DFT results

formula	space group	theory	remark	result
Sr2NiAuIn4	Amm2, no. 38	r2SCAN meta-GGA	-	single-crystal elastic constant C44 25.0 GPa; single-crystal elastic constant C55 24.8 GPa; single-crystal elastic constant C66 48.9 GPa
nowackiite (Cu6Zn3As4S12)	-	r2SCAN meta-GGA	-	single-crystal elastic constant C11 118 GPa; single-crystal elastic constant C12 49.0 GPa; single-crystal elastic constant C13 40.4 GPa; single-crystal elastic constant C33 127 GPa; single-crystal elastic constant C44 28.2 GPa; single-crystal elastic constant C14 -7.8 GPa
Ba2InO	Cmcm, no. 63	r2SCAN+rVV10	elastically unstable	single-crystal elastic constant C11 37.1 GPa; single-crystal elastic constant C12 20.0 GPa; single-crystal elastic constant C13 17.4 GPa; single-crystal elastic constant C22 79.1 GPa; single-crystal elastic constant C23 23.8 GPa; single-crystal elastic constant C33 87.2 GPa
CaNiRh	Imma, no. 74	r2SCAN meta-GGA	-	single-crystal elastic constant C44 57.6 GPa; single-crystal elastic constant C55 68.8 GPa; single-crystal elastic constant C66 43.8 GPa
CaMnSiO4	Cmcm, no. 63	r2SCAN+U	-	single-crystal elastic constant C44 35.7 GPa; single-crystal elastic constant C55 51.1 GPa; single-crystal elastic constant C66 21.2 GPa
InIrS	Pmn2_1, no. 31	r2SCAN meta-GGA	-	single-crystal elastic constant C44 84.5 GPa; single-crystal elastic constant C55 75.1 GPa; single-crystal elastic constant C66 41.8 GPa
La2Ni2Sn	Cmmm, no. 65	r2SCAN meta-GGA	-	single-crystal elastic constant C11 81.8 GPa; single-crystal elastic constant C12 62.1 GPa; single-crystal elastic constant C13 71.2 GPa; single-crystal elastic constant C22 103 GPa; single-crystal elastic constant C23 48.0 GPa; single-crystal elastic constant C33 86.5 GPa
Sr2Co(SeO3)2Cl2	P21/c	r2SCAN+U	-	single-crystal elastic constant C46 0.9 GPa
Ca5Pd2	C2/c, no. 15	r2SCAN meta-GGA	-	single-crystal elastic constant C46 -0.9 GPa
BaV2TeO8	P2_1/c, no. 14	r2SCAN meta-GGA	-	single-crystal elastic constant C46 -1.6 GPa
YPtAl4	Cmcm, no. 63	r2SCAN meta-GGA	-	single-crystal elastic constant C44 49.5 GPa; single-crystal elastic constant C55 75.2 GPa; single-crystal elastic constant C66 62.1 GPa
Ho3SbO3	C2/m, no. 12	r2SCAN meta-GGA	-	single-crystal elastic constant C46 1.8 GPa
Sc5Ir6Al	Immm, no. 71	r2SCAN meta-GGA	-	single-crystal elastic constant C11 317 GPa; single-crystal elastic constant C12 134 GPa; single-crystal elastic constant C13 121 GPa; single-crystal elastic constant C22 302 GPa; single-crystal elastic constant C23 132 GPa; single-crystal elastic constant C33 320 GPa
MnRh5B2	Immm, no. 71	r2SCAN meta-GGA	-	single-crystal elastic constant C44 110 GPa; single-crystal elastic constant C55 117 GPa; single-crystal elastic constant C66 62.0 GPa
Ba12P5N2	C2/m, no. 12	r2SCAN+rVV10	-	single-crystal elastic constant C44 3.3 GPa; single-crystal elastic constant C55 15.0 GPa; single-crystal elastic constant C66 9.3 GPa; single-crystal elastic constant C15 -2.2 GPa; single-crystal elastic constant C25 0.8 GPa; single-crystal elastic constant C35 2.9 GPa
La3Ag3Bi4	I-43d, no. 220	r2SCAN+rVV10	-	single-crystal elastic constant C11 109 GPa; single-crystal elastic constant C12 44.2 GPa; single-crystal elastic constant C44 38.6 GPa
LaAgAl	C2/m, no. 12	r2SCAN meta-GGA	-	single-crystal elastic constant C46 6.6 GPa
K2Au2SnS4	P-1	r2SCAN+rVV10	-	single-crystal elastic constant C11 38.4 GPa; single-crystal elastic constant C12 15.1 GPa; single-crystal elastic constant C13 10.8 GPa; single-crystal elastic constant C22 35.2 GPa; single-crystal elastic constant C23 19.1 GPa; single-crystal elastic constant C33 43.9 GPa
YPt2GeSi	P4/nmm	r2SCAN meta-GGA	-	single-crystal elastic constant C11 215 GPa; single-crystal elastic constant C12 94.5 GPa; single-crystal elastic constant C13 145 GPa; single-crystal elastic constant C33 226 GPa; single-crystal elastic constant C44 50.9 GPa; single-crystal elastic constant C66 -0.6 GPa
Nb3Fe8Al	P3m1, no. 156	r2SCAN meta-GGA	-	single-crystal elastic constant C11 290 GPa; single-crystal elastic constant C12 100 GPa; single-crystal elastic constant C13 91.9 GPa; single-crystal elastic constant C33 308 GPa; single-crystal elastic constant C44 71.2 GPa; single-crystal elastic constant C14 0.1 GPa
MnV(P2O7)2	P1, no. 1	r2SCAN+U	-	single-crystal elastic constant C11 162 GPa; single-crystal elastic constant C12 42.8 GPa; single-crystal elastic constant C13 30.0 GPa; single-crystal elastic constant C22 104 GPa; single-crystal elastic constant C23 50.3 GPa; single-crystal elastic constant C33 96.2 GPa
silicon(IV) oxide (SiO2)	P2_1/c, no. 14	r2SCAN meta-GGA	-	single-crystal elastic constant C11 29.7 GPa; single-crystal elastic constant C12 2.6 GPa; single-crystal elastic constant C13 15.0 GPa; single-crystal elastic constant C22 44.1 GPa; single-crystal elastic constant C23 -10.2 GPa; single-crystal elastic constant C33 40.5 GPa
ilmenite-type LiTaO3	R-3	r2SCAN meta-GGA	-	single-crystal elastic constant C15 -7.0 GPa
La3Ru2Sn7	Cmmm, no. 65	r2SCAN meta-GGA	-	single-crystal elastic constant C11 130 GPa; single-crystal elastic constant C12 61.1 GPa; single-crystal elastic constant C13 48.8 GPa; single-crystal elastic constant C22 142 GPa; single-crystal elastic constant C23 52.6 GPa; single-crystal elastic constant C33 123 GPa